formula	space group	system	functional	result
Li2Cu	P6/mmm	-	r²SCAN	density 3.15 g/cm^3; energy relative to the most stable decomposition products 63 meV atom⁻¹; cohesive energy 2.31 eV atom⁻¹; density of states at the Fermi energy 0.35 per eV per atom
ScHfB4(1 3 4) surface	Immm	-	GGA-PBEsol	E_surf 3.31 J/m²
TlNbI6(02-21) surface	R3	-	r2SCAN+rVV10	E_surf 0.20 J/m²
spinel ZnGa2O4	-	wavelength: 266, thickness: 1200, diameter: 40, bias: 3, gap: HSE06, bands: semilocal	a photodiode's simulation (drift-diffusion, with HSE06's gap and AMSET on r2SCAN's bands)	photodiode f_3dB 15.95 GHz; QE at 266 nm 98 %; η × f_3dB 15.64 GHz; saturation current density J_sat 3197.0 A/cm²